Computed values

1. PrRuSi (P4/nmm, No. 129), using the PrNiSi cell parameters: r2SCAN-L (remark: 4f moments left out) magnetization M 0.01 Bohr magnetons per atom
2. Dy4SiSe3 (I4/mmm, No. 139): r2SCAN+SOC electronic DOS in a window of about ±0.2 eV centered on the Fermi energy 1.764 states/eV per atom, maximum local spin moment 4.561 Bohr magnetons, largest orbital moment magnitude on any atom 1.049 Bohr magnetons
3. Mn3CoNi4 (P4/mmm), -3% biaxial strain in the (001) plane: MEAM (force field) energy difference ΔE with respect to the unstrained lattice 14.28 meV per atom, half-trace of the in-plane stress tensor (compression negative) -6.977 GPa
4. rhombohedral Se (R-3, No. 148), at p = 3 GPa: rev-vdW-DF2 (remark: doubtful) hole effective mass mh* harmonically averaged over directions 0.217 m_e [measured: Se (trigonal, P3121) at ambient pressure: hole mass = 1.4 m_e (density-of-states)]
5. Ta3Mn2Ag (P4/mmm, No. 123): DFT-r2SCAN electronic DOS in a window of about ±0.2 eV centered on the Fermi energy 0.663 states/eV per atom, polycrystalline shear modulus in the Voigt-Reuss-Hill approximation 82.92 GPa, Hill Young's modulus EH 219.1 GPa, c11 363.8 GPa, c12 127.7 GPa, c13 151.4 GPa
6. Ni4Sn3Sb (C2/m): DFT (LDA) electronic DOS in a window of about ±0.4 eV centered on the Fermi energy 0.494 states/eV per atom
7. HfNi4Cd (F-43m, No. 216): SevenNet-l3i5 (machine-learned potential) volume per atom 13.4 Å3/atom
8. Mg3Mn3Se2Te4 (P3m1, No. 156): DFT-r2SCAN magnetization M 1.25 Bohr magnetons per atom